First-principles data

| formula | symmetry | system | theory | remark | E_vac − EF [eV] |
|---|---|---|---|---|---|
| Hf₄RhIn(110) surface | P4/mmm | slab thickness = 6.8 Å | DFT (PBEsol) | - | 4.13 |
| AgZn₄(001) surface | C2/m | slab thickness = 11.6 Å | DFT (PBEsol) | - | 4.25 |
| Ta₄Ir₅Zn(110) surface | P4/mmm | slab thickness = 8.1 Å | DFT (PBEsol) | - | 4.75 |
| Mg3La3Pd2In | P-62m | (10-10) surface, 6.5 Å film | DFT (r2SCAN) | - | 2.66 |
| PtTeSe₄ | - | point defect Li_Pt in a sheet, 25% Li-doped | DFT (r2SCAN) | - | 5.52 |
| AuSnSb2 | Cmmm | (100) surface, 8.8 Å film | DFT (r2SCAN) | - | 4.69 |
| MnFe₂Ni₃(101) surface | P4/mmm | slab thickness = 7.2 Å | SCAN+rVV10 | doubtful | 4.44 |
| Sc₂Cu₂In(100) surface | P4/mbm | slab thickness = 10.7 Å | DFT (PBEsol) | - | 3.56 |
| SnMoSe3Te | Pm | sheet, 2 layers | r2SCAN+rVV10 | doubtful | 5.59 |
| Au3In5Sb | Imm2 | (010) surface, 13.9 Å film | WC | - | 4.23 |
| Rh₈Co(100) surface | I4/mmm | slab thickness = 8.0 Å | DFT (PBEsol) | not the ground state | 4.57 |
| MgFe₂(10-10) surface | P6₃/mmc | slab thickness = 4.1 Å | WC | - | 3.51 |
| Ti₆WIr₅(010) surface | Cmmm | slab thickness = 19.3 Å | DFT (r2SCAN) | - | 4.54 |
| ScMoC₂ | - | film with its surfaces parallel to the (11-20) planes, around 8 Å in thickness, indices relative to the ordered structure's axes | TM | - | 3.69 |
| Ru₃Ga₂Al(100) surface | Cmmm | slab thickness = 6.3 Å | AM05 | - | 4.53 |
| CoPt2Pd | P4/mmm | (110) surface, 5.7 Å film | DFT (r2SCAN) | - | 5.17 |